According to DD-r²SCANH, the $\mathrm{Sb_{Cd}}$ defect (next to 3 S and 1 Se) in Cd$_{3}$Mg$_{3}$S$_{2}$Se$_{4}$ (P3m1, trigonal) (sublattice concentration 1/12) has a calculated gap between the highest occupied and lowest unoccupied levels of 1.698 eV, a total spin moment m$_{s}$ of the cell of 1 μB and a largest on-site spin moment of 0.384 μB.
According to evGW@r²SCAN, Ag2CdSnS4 (Pmn21) has a calculated width of the largest electronic gap close to E$_{F}$ of 1.129 eV and a calculated gap between the highest occupied and lowest unoccupied levels of 1.129 eV.
At the DFT (PBEsol) level, a neutral Ga vacancy in YPt4GaAl2 (R-3m) (32-atom cell, from the pure elements) shows a formation enthalpy of 1.39 eV.
At the HSE06 hybrid DFT level, the (010) face of ordered Mg$_{0.75}$Zn$_{0.25}$O (Cm, monoclinic) (film 8.2 angstroms in thickness) shows a surface energy γ of 1.35 J/m2.